DFT results

Calculations on an Au_Ru center in MoRu2Ni [P4/mmm] (substitution level 1/16) with PBEsol yield a substitution energy of 0.7 eV.
Calculations on an In_Si center in Co2HfSi2 [I4/mmm] (substitution level 1/10) with BLYP yield a near-Fermi-level density of states (DOS, window half-width ≈ 0.4 eV) of 0.599 states/eV per atom.
Calculations on a neutral Vac_Ag center in Pd5AuAg2 [Pbam] (cell size N_atoms = 32) with HSE06 yield a near-Fermi-level density of states (DOS, window half-width ≈ 0.4 eV) of 0.618 states/eV per atom.
With HSE12s, we obtain for Mg3Sc9O2 [P-3m1] a near-Fermi-level density of states (DOS, window half-width ≈ 0.4 eV) of 0.719 states/eV per atom.
Calculations on a Ga_Cu center in stannite Cu2ZnGeS4 [I-42m] (substitution level 1/10) with PBEsol yield a computed energy gap between occupied and unoccupied states of 0.000 eV.
Calculations on a neutral Vac_Rh center in Rh2AuIn [P4/mmm] (cell size N_atoms = 32) with PBEsol yield a near-Fermi-level density of states (DOS, window half-width ≈ 0.4 eV) of 0.806 states/eV per atom.
Calculations on Ba2Hf2ZrO8 [C2/m] with HSE06 (remark: doubtful: it includes the strain energy of another functional's geometry) yield a mixing energy relative to Ba2Hf3O8 and Ba2Zr3O8 in the C2/m structure of 3.687 meV/atom.
Calculations on Cu substituting for Zn in Mg5ZnGa2 [P63/mmc] (1 in 6) with r²SCAN yield a near-Fermi-level density of states (DOS, window half-width ≈ 0.4 eV) of 0.252 states/eV per atom.
Calculations on HfMoSi4 [P4/mmm] with BEEF-vdW yield a near-Fermi-level density of states (DOS, window half-width ≈ 0.4 eV) of 0.281 states/eV per atom.
With HSE06, we obtain for a neutral Cu_i center in Li2MoOF5 [Cm] (cell size N_atoms = 27) a computed energy gap between occupied and unoccupied states of 0.880 eV, a net μ_spin per cell of 4 Bohr magnetons and a maximum local spin moment of 1.107 Bohr magnetons.
Calculations on CaAg3Ga2 [P6/mmm] with HSE06 yield a near-Fermi-level density of states (DOS, window half-width ≈ 0.4 eV) of 0.320 states/eV per atom.
With HSE06, we obtain for Au substituting for Pd in SrCa2YPd [P2/m] (1 in 6) a near-Fermi-level density of states (DOS, window half-width ≈ 0.4 eV) of 0.772 states/eV per atom.